First-principles data

rev-vdW-DF2 run on OH-terminated α-Al2O3(0001) with 15.3 bridging OH nm⁻², band of the O-H stretch of OH bonded to two Al (mixed with the O-H stretch of weakly hydrogen-bonded OH bonded to two Al; one mode per cell) at the reacting site before the step O-H* + (O)2MoF4* → (O)3MoF3* + HF (earlier: MoF6 binds at O-H and loses F as HF, then the grafted group loses F as HF to another O-H), cell area 1.4 nm² (remark: such values missed their lab check in r2SCAN+rVV10) finished: vibrational frequency in the harmonic approximation = 3661 1/cm
r2SCAN ΔSCF run on cadmium telluride, cadmium divacancy (VCd–VCd), charge -2, atom: Cd with 3 Te at 2.76 to 2.79 Å, 5.1 Å from the defect (remark: such values missed their lab check, which had only other elements) finished: change in cadmium 3d binding energy from its perfect-crystal value = 0.17 eV, Cd 3d initial-state CLS vs. defect-free bulk = 0.11 eV, ΔE_B(Cd 3d) due to final-state effects (vs. the pristine host) = 0.06 eV
DD-PBE0 on HSE06 geometries run on m-zirconia, Ir substitutional on Zr (IrZr), charge +1, spin 1, about C1 symmetry, nucleus: Zr with 7 O at 2.04 to 2.39 Å, 3.37 Å from the atom with the most spin (remark: hardly checked against measurements for such a metal; the ground state is unsure; the isotropic part is numerically unsure by about 3 MHz; the isotropic part lacks core polarization) finished: isotropic ⁹¹Zr HFCC = -8.58 MHz
optB88-vdW//rev-vdW-DF2 run on N(CH3)2_ads on platinum (111) (remark: the same calculation in rev-vdW-DF2 missed its lab check) finished: formation energy referenced to gas-phase CH4, NH3 and H2 = 1.47 eV
r2SCAN meta-GGA run on an extra W atom in amorphous Si3N4, charge +2, mean over cells' lowest sites (remark: a learned potential made the glass; the guest binds to a flaw of the glass in some cells) finished: q_Bader(W) = 1.64 e, net spin moment = 0.5 Bohr magnetons
LAK on r2SCAN geometries run on a-Ga-Zn-O (cation ratio Ga:Zn = 1:5), O atom (bonded to 1 Ga and 3 Zn at 1.86 to 2.15 Å), no defects, quench #3 (remark: such values missed their lab check; a learned potential made the glass) finished: nuclear quadrupole coupling constant C_Q of ¹⁷O = 2.93 MHz
HSE06 on r2SCAN geometries run on a-Ga-Zn-O (cation ratio Ga:Zn = 5:1), Ga atom (neighbours O at 1.83, 1.83 and 1.88 Å; H at 1.62 and 2.17 Å; nearest metal Ga at 3.05 Å; 1.62 Å from the defect) at an O vacancy holding two H (charge 0; as two H on metals; the missing O was bonded to 3 Ga; nearest metals Ga at 1.7 Å, Ga at 1.9 Å, Ga at 2.3 Å, Ga at 3.3 Å and Ga at 3.4 Å) (remark: such values missed their lab check; a learned potential made the glass) finished: nuclear quadrupole coupling constant C_Q of ⁷¹Ga = 19.1 MHz, asymmetry parameter η of the electric field gradient tensor = 0.51
r2SCAN meta-GGA run on a-In-Ga-O (cation ratio In:Ga = 2:1), O atom (bonded to 2 In and 1 Ga; 3.35 Å from the defect) at interstitial H (charge -1; as H on metal; nearest metals In at 1.8 Å, In at 2.0 Å, In at 3.0 Å, In at 3.4 Å and Ga at 3.5 Å) (remark: such values missed their lab check; a learned potential made the glass; usually not the lowest form at this charge; includes a lasting rearrangement of the glass) finished: nuclear quadrupole coupling constant C_Q of ¹⁷O = 5.51 MHz, asymmetry parameter η of the electric field gradient tensor = 0.24
r2SCAN-D4//ωB97X-D3(BJ) run on reaction Ta(CH3O)5(g) + SiH4(g) → Ta(CH3O)4(SiH3)(g) + CH3OH(g) (remark: not checked against measurements; the saddle lies below the separated products) finished: ΔH‡(298 K) relative to separated reactants on the singlet surface = 113.4 kJ/mol
rev-vdW-DF2 run on the reaction Ni(Me-amd)* → Ni* + Me-amd* on Al-terminated Ni2Al3(10-11), Me-amd: N,N'-dimethylacetamidinate (remark: this method puts whole depositions too far uphill) finished: reaction energy for separately adsorbed reactants and products = -0.24 eV
r2SCAN + transition-state theory run on molecular N2 at an interstitial site in a-In-Ga-O (In:Ga atomic ratio 3:1), void-adjacent site average (remark: a learned potential made the glass; not checked against measurements; a lower hop is often missed; one hop doesn't show how mobile it is) finished: common logarithm of the N2 jump rate over the lowest barrier, per second, 100 °C, charge state 0 = -12.8, common logarithm of the N2 jump rate over the lowest barrier, per second, 250 °C, charge state 0 = -5.6, common logarithm of the N2 jump rate over the lowest barrier, per second, 400 °C, charge state 0 = -1.6
r2SCAN ΔSCF on HSE06 geometries run on amorphous HfO2 on amorphous In2O3, In atom (bonded to 5 O at 2.17 to 2.27 Å and 1 N at 2.20 Å; bonded to the added N; 2.1 Å into the amorphous In2O3 from the interface) at an O vacancy with added N (charge -1; at the interface) in a stack (remark: atoms' shifts narrowly missed their lab check; one small model of the interface) finished: ΔE_B(In 3d) referenced to the average line position inside the a-In2O3 layer without the defect = -0.95 eV
HSE06 hybrid DFT run on β-gallium oxide (C2/m, monoclinic), Li substitutional on Ga neighboring a F substitutional on O (LiGa–FO), charge +2, spin 3/2, on the Ga site with 4 O at a mean 1.84 Å and the O site with 4 Ga at a mean 2.01 Å, about Cs symmetry, nucleus: Ga with 6 O at 1.93 to 2.06 Å, 2.02 Å from the atom with the most spin, mean of 2 alike (remark: the ground state is unsure; the isotropic part lacks core polarization) finished: ⁶⁹Ga isotropic hyperfine coupling = -21.0 MHz, b(⁶⁹Ga) (axial hf term, A∥ = a + 2b) = -0.22 MHz
LAK on r2SCAN geometries run on In-Ga-Zn oxide (amorphous, 2:3:1 metal atomic ratio), O atom (bonded to 1 In and 2 Ga at 1.84 to 2.18 Å), no defects, quench #7 (remark: such values missed their lab check; a learned potential made the glass) finished: nuclear quadrupole coupling constant C_Q of ¹⁷O = 5.45 MHz
RPBE on rescaled r2SCAN geometries run on tantalum nitride (P-6m2, hexagonal), P hopping between interstitial positions, at the energy minimum P displaces one N atom and sits on its lattice site (remark: not checked against measurements; the small cell strains the interstitial, raising its energy; the small cell strains the saddle, raising its energy; a lower path may have been missed) finished: 3D migration energy barrier E_m without zero-point correction = 5.47 eV, 3D diffusion barrier with r2SCAN zero-point correction = 5.46 eV
RPBE run on ruthenium at the Σ7 (111) twist boundary in face-centered cubic copper, area per solute atom of 1.16 nm² (remark: only its sign in r2SCAN was checked against measurements) finished: change in ideal work of separation per segregant atom, Rice-Wang thermodynamic model, segregant at its most favourable site on either fracture surface (negative if embrittling) = 0.07 eV